DFT results

1. ordered AlSe0.5S0.5 in R3m, #160: r2SCAN+D3(BJ) theoretical band gap 1.65 eV
2. SnBiSbTe4 in P2_1/m, #11: rev-vdW-DF2 theoretical band gap 0.22 eV
3. Ti2Fe in I4/mmm, #139, +0.5% biaxial strain in the (110) plane: PBEsol theoretical band gap 0.00 eV
4. BaAl4 in I4/mmm, #139, +0.75% biaxial strain in the (001) plane: SCAN theoretical band gap 0.00 eV
5. RuN3O3I in P6_3mc, #186, on the lattice of RuN3O3Br: r2SCAN+D3(BJ) theoretical band gap 1.02 eV
6. Sn3Pb3STe5 in Cm, #8: r²SCAN theoretical band gap 0.49 eV
7. CaNbVO6 in Cm: HSE06 theoretical band gap 4.06 eV
8. C10H5FN2 in P-1: TASK theoretical band gap 2.74 eV
9. Bi5SiS4 in I4/m, #87: HSE06 theoretical band gap 0.00 eV
10. Nb8Ni3Au in C2/m, #12: r²SCAN theoretical band gap 0.00 eV
11. ordered PtS1.6Se0.4 in P-3m1, #164, at 0.5 GPa: HSE06+D3 theoretical band gap 0.94 eV
12. NpSi in P2_1/m, #11: PBEsol+SOC theoretical band gap 0.00 eV
13. RaMnSO6 in P312, #149, at 6 GPa: HSE06 theoretical band gap 3.72 eV
14. ScIrCoGe in F-43m, #216, at 5 GPa: r²SCAN theoretical band gap 0.00 eV
15. cadmium diarsenide in I4_122, #98, +2% biaxial strain in the (110) plane, other dimensions held: r²SCAN theoretical band gap 0.44 eV [measured: unstrained CdAs2 (I4122): band gap 1.0 eV (approximate value, crystalline)]
16. Rh3Co13 in Cmm2, #35, -2% biaxial strain in the (010) plane: PBEsol theoretical band gap 0.00 eV